Computed values

monoclinic Mn₂AlSb (space group P2₁, monoclinic), (100) surface plane, 14.8-Å-thick slab / GGA-PBE / surface energy 0.85 J/m²
orthorhombic Hf₂Zr₂Ni₇Ge₆ (space group Fmmm, orthorhombic) / GGA-PBEsol (remark: doubtful: it includes the strain energy of another functional's geometry) / formation energy -0.66 eV per atom
In3PAsSb (space group Imm2), (010) surface, 8.9 Å film / PET-OMAD-S+D3(BJ) (machine-learned potential) / surface energy 0.74 J/m²
rhombohedral Cu₂InAlO₄ (space group R3̄m, rhombohedral) / r²SCAN / lattice constant a 3.067 Å / lattice constant c 34.73 Å